{"formula": "lead sulfide (111) [Fm-3m]/RbNdO2 (0001) [R-3m]", "xc": "r2SCAN+rVV10", "work of separation [J/m²]": 0.915, "shortest distance across [Å]": 2.28, "interface dipole [eV]": 4.16}
{"formula": "MoSi2N4 on SnSb2Te4", "xc": "r2SCAN+rVV10 with HSE06 band edges", "electron barrier from the lower sheet into the upper [eV]": 0.797}
{"formula": "Na(110) on SrF2(111) (fluorite structure)", "xc": "r2SCAN+rVV10 with HSE06 band edges", "electron barrier [eV]": 1.64}
{"formula": "β-Al0.75Ga1.25O3/β-AlIn0.25Ga0.75O3 heterostructure (substrate: β-Al0.75Ga1.25O3(001))", "xc": "a dielectric-dependent hybrid+SOC", "electron barrier from the first layer into the second [eV]": -0.171, "computed first layer's gap [eV]": 5.94, "computed second layer's gap [eV]": 5.82}
{"formula": "lead sulfide (110) [Fm-3m]/CsAuCl3 (100) [I4/mmm], coincidence cell 2", "xc": "r2SCAN+rVV10", "work of separation [J/m²]": 0.287, "shortest distance across [Å]": 2.98, "interface dipole [eV]": -0.857}
{"formula": "silver niobate/lead titanate heterostructure (substrate: AgNbO3(001))", "xc": "a dielectric-dependent hybrid+SOC", "hole barrier from the first layer into the second [eV]": -0.256, "computed first layer's gap [eV]": 2.26, "computed second layer's gap [eV]": 2.46}
{"formula": "In0.125Ga0.875Sb/Al0.25Ga0.75As0.3125Sb0.6875 heterostructure (substrate: GaAs0.1875Sb0.8125(110))", "xc": "HSE06+SOC", "hole barrier from the first layer into the second [eV]": 0.374, "computed first layer's gap [eV]": 0.528}
{"formula": "titanium nickel tin (110) [F-43m]/sodium bromide (110) [Fm-3m], coincidence cell 2", "xc": "r2SCAN+rVV10", "work of separation [J/m²]": 1.11, "shortest distance across [Å]": 2.54, "interface dipole [eV]": 1.87}